Within HSE, rhombohedral Ti₂CdMgO₆ [R3, No. 146] is found to have a net moment of 0.00 μB/atom.
Within r2SCAN+rVV10, triclinic Dy₂Te₅O₁₃ [P-1, No. 2] (remark: 4f moments left out) is found to have a net moment of 0.00 μB/atom.
tetragonal Ru₅TaY₂B₂ [P4/mbm, No. 127] was studied in r²SCAN, where its net moment equals 0.00 μB/atom.
Within HSE06+D3, zincospiroffite (Zn₂Te₃O₈) is found to have a net moment of 0.00 μB/atom.